- monoclinic hafnium dioxide in P21/c, (N_O–Zr_Hf) defect complex, charge +2, spin 1/2, on the O site with 3 Hf at a mean 2.08 Å, about C1 symmetry, nucleus: Hf with 7 O at 2.06 to 2.28 Å, 3.09 Å from the atom with the most spin: DD-PBE0 on HSE06 geometries (remark: the isotropic part lacks core polarization) isotropic ¹⁷⁷Hf hyperfine coupling a 17.4 MHz, axial ¹⁷⁷Hf hyperfine coupling b (A∥ = a + 2b) 1.63 MHz